[r2SCAN] orthorhombic AgSc2Si3 (space group Fmmm, No. 69): energy of formation = -0.5 eV/atom
[r2SCAN+rVV10] tetragonal ScCu2Sb2O4Se2 (space group I4/mmm, No. 139), 121Sb Mössbauer spectroscopy: isomer shift against InSb (Sb) = -5.48 mm/s, quadrupole coupling (Sb) = 8.36 mm/s, field gradient Vzz (Sb) = -19.1 ×10²¹ V/m², field gradient's asymmetry (Sb) = 0.00
[r2SCAN+U] monoclinic AmFe2CaO6 (space group P2_1, No. 4): electron density of states mass = 28 m_e, effective density of conduction states at 300 K = 3.7e+21 per cm³, distance to the next conduction band of its spin = 0.01 eV, hole mass = 11 m_e, hole density of states mass = 15 m_e, effective density of valence states at 300 K = 1.5e+21 per cm³
[r2SCAN] monoclinic Zr2Sc3YN6 (space group C2/m, No. 12): mean Bader basin volume (Y) = 12.0 Å³, mean Bader basin volume (Sc) = 9.0 Å³, mean Bader basin volume (Zr) = 11.3 Å³, mean Bader basin volume (N) = 13.9 Å³
[r2SCAN] hexagonal Rh3Ta4 (space group P6/mmm, No. 191): field gradient Vzz (Rh) = 2.92 ×10²¹ V/m², field gradient's asymmetry (Rh) = 0.51
[r2SCAN+rVV10] tetragonal Eu2Sr2SbAsO (space group I4mm, No. 107): magnetisation = 0.84 T, spin polarisation at Fermi level = 93 %
[r2SCAN] tetragonal Ag2BaF8 (space group I-4, No. 82): energy above hull = 0.0 meV/atom, cohesive energy = 3.41 eV/atom, density = 4.90 g/cm³
[r2SCAN+rVV10] cubic Sn3As4 (space group P-43m, No. 215): elastic constant (C11) = 68.1 GPa, elastic constant (C12) = 33.2 GPa, elastic constant (C44) = 34.2 GPa
[r2SCAN] KBiGeO4 (space group P21/m): distance to the next valence band = 0.00 eV
[r2SCAN+rVV10] monoclinic Na3KRb2Br6 (space group C2/m, No. 12): mean Bader basin volume (Rb) = 28.1 Å³, mean Bader basin volume (K) = 22.0 Å³, mean Bader basin volume (Na) = 10.0 Å³, mean Bader basin volume (Br) = 45.1 Å³
[r2SCAN+U] monoclinic NpFeAg2O6 (space group C2/m, No. 12): distance to the next valence band of its spin = 0.09 eV
[r2SCAN] cubic AgAu2Ge (space group Fm-3m, No. 225): electrons per atom (filled shells, Ge 4p) = 2.9, band centre from the Fermi level (filled shells, Ge 4p) = -4.10 eV
[r2SCAN] orthorhombic Zn4Cu4La3 (space group Immm, No. 71): electrons per atom (filled shells, Zn 3d) = 9.9, band centre from the Fermi level (filled shells, Zn 3d) = -7.39 eV
[r2SCAN] orthorhombic PdY4Se3 (space group Cmmm, No. 65): volume = 24 Å³/atom
[r2SCAN] 12442-type Fe4Ca2KAs4F2: electrons per atom (filled shells, K 3p) = 6.0, band centre from the Fermi level (filled shells, K 3p) = -14.55 eV, electrons per atom (filled shells, Fe 3d) = 6.7, band centre from the Fermi level (filled shells, Fe 3d) = -2.87 eV, electrons per atom (filled shells, As 4s) = 1.7, band centre from the Fermi level (filled shells, As 4s) = -11.12 eV
[r2SCAN] CaMgZnGa (space group F-43m): energy of formation = -0.3 eV/atom